monoclinic Al$_{2}$GaScN$_{4}$ [Pm], O$_{N}$ (next to 3 Al and 1 Sc), 1-in-16 substitution, +3% biaxial epitaxial strain on (010), i.e. {11-20} referred to the hexagonal parent cell | MACE-MPA-0 (machine-learned potential) | substitution energy: -2.33 eV
Ti2GaSi [Pmc21], (010) surface, 5.1 Å film | DFT (PBE) | electronic density of states near the Fermi level (within about 0.2 eV): 1.153 states/eV per atom
orthorhombic Al$_{2}$GaSb$_{2}$As [Imm2], (100) facet, 4.3 Å slab | PBE+D3 (remark: doubtful: it includes the strain energy of another functional's geometry) | γ$_{surf}$: 0.62 J/m²
LaBi2 [Cmce], Zr substituting for La, 1 in 8 | DFT (PBEsol) | substitution energy: 1.74 eV
hexagonal GeO$_{2}$ [P6$_{4}$22] | PBE+D3(BJ) | formation energy per atom: -1.42 eV atom⁻¹; vs expt.: GeO2 (amorphous): formation enthalpy -128.3 kcal/mol (298 K, glass)
MoW2O9 [P-3m1] | DFT (PBE) (remark: doubtful: it includes the strain energy of another functional's geometry) | formation energy per atom: -2.02 eV atom⁻¹
orthorhombic SnNi$_{3}$ [Pmmn] | DFT (PBE) (remark: doubtful) | electronic density of states near the Fermi level (within about 0.2 eV): 0.679 states/eV per atom
monoclinic Ga$_{3}$ScO$_{6}$ [Cm], V$_{O}^{×}$ (next to 3 Ga), 30-atom supercell, referenced to the pure elements | r2SCAN meta-GGA (remark: doubtful: it includes the strain energy of another functional's geometry) | E$_{form}$: 4.52 eV
WMoN2 [P3m1], neutral O interstitial, 32-atom cell | AM05 | electronic density of states near the Fermi level (within about 0.4 eV): 0.341 states/eV per atom
trigonal ZnCdTe$_{2}$ [P3m1], (11$\bar{2}$0) facet, 4.4 Å slab | PBE0@PBE | ionization potential: 6.50 eV
trigonal Al$_{2}$Ga$_{3}$InN$_{6}$ [P3m1], V$_{Ga}^{×}$ (site 2 of 3), 36-atom supercell, referenced to the pure elements | DFT (PBE) | E$_{form}$: 6.84 eV
trigonal TiSSe [P3m1], freestanding sheet, 2-layer | DFT-LDA | electronic density of states near the Fermi level (within about 0.2 eV): 0.252 states/eV per atom
monoclinic ZrHfO$_{4}$ [C2/m], freestanding sheet, 2-layer | GLLB-SC (remark: doubtful) | m$_{h}$* (harmonic average over directions): 2.804 m_0
tetragonal MoSrO$_{4}$, (001) facet, 9.1 Å slab | DFT (PBEsol) (remark: doubtful: it includes the strain energy of another functional's geometry) | γ$_{surf}$: 0.47 J/m²
trigonal Sn$_{6}$GaAlZr$_{10}$ [P$\bar{3}$1m], Hf$_{Zr}$ (site 2 of 3), 10% Hf doping | r2SCAN meta-GGA | electronic density of states near the Fermi level (within about 0.4 eV): 0.567 states/eV per atom
cubic Cu [Fm$\bar{3}$m], (001) facet, 7.1 Å slab | r2SCAN meta-GGA (remark: doubtful: it includes the strain energy of another functional's geometry) | γ$_{surf}$: 1.72 J/m²; vs expt.: Cu (Fm-3m): mean surface energy 1.75 J/m² (in ultra high vacuum or helium)
monoclinic GeSi$_{9}$ [Cm] | r2SCAN meta-GGA | unit-cell parameter a: 6.678 angstrom | b-axis length: 3.869 angstrom | unit-cell edge length c: 15.90 angstrom | ρ$_{calc}$: 2.655 g cm⁻³ | avg. NN distance r$_{NN}$: 2.357 angstrom | avg. distance from Ge to its 4 NNs: 2.384 angstrom
trigonal Ga$_{2}$PSb [P3m1], (11$\bar{2}$0) facet, 4.1 Å slab | PBE+D3 | EA: 3.77 eV
monoclinic SnSi$_{3}$ [P2/m], (100) facet, slab thickness 11.4 Å, H-passivated | DFT (PBEsol) | E$_{surf}$ with the bulk solid and H$_{2}$ molecules as reference states: 0.251 J/m²
monoclinic ZnCu$_{6}$ [C2/m] | PET-OMat-S (machine-learned potential) | bulk modulus K: 133 GPa
GeC [P-6m2] | rev-vdW-DF2 | calculated minimum direct energy gap: 1.467 eV
monoclinic Sb$_{4}$Se$_{3}$Te$_{3}$ [C2/m], freestanding sheet, layer count 1 | DFT-LDA | ionization potential: 5.35 eV
TaMo2Cu2Al6 [Cm], neutral Ta-on-Mo antisite (next to 8 Al, 3 Cu and 1 Mo), 33-atom cell, from the pure elements | r2SCAN meta-GGA (remark: doubtful: it includes the strain energy of another functional's geometry) | E$_{form}$: -0.01 eV
Sn2Ge2Te3Se, sheet | PET-MAD-S 1.6 (machine-learned potential) | mixing energy relative to isostructural SnGeSe$_{2}$ and SnGeTe$_{2}$ sheets: 7.837 meV atom⁻¹